Calculations on Ir substituting for Ca (10-fold site) in Ca3SiO in Imma (1 in 18) with HSE06 (remark: doubtful: the k-mesh, or the interpolation on it, may be too coarse) yield a net spin magnetic moment per cell of 0.250 μB and a maximum spin magnetic moment on a single atom of 0.111 μB.
With PET-MAD-S 1.6 (machine-learned potential), we obtain for ZnPd5(10-10) in P-62m, No. 189 (8.2 Å slab) a γ_surf of 1.78 J/m2.
With r2SCAN, we obtain for NiCo4Ru(010) in Amm2, No. 38 (7.5 Å slab) (remark: doubtful) an E_vac − EF of 4.39 eV.
Calculations on NbTi2CN2(001) in I4/mmm, No. 139 (12.8 Å slab) with PBEsol yield a γ_surf of 1.46 J/m2.